DFT results

According to N12, a sheet of Hf3TiS4Se4 has an ionization energy of 5.6 eV.